When Nb3Sn2S5Se5 in P3m1 is calculated with r²SCAN+rVV10, the volume is 22.3 Å³/atom.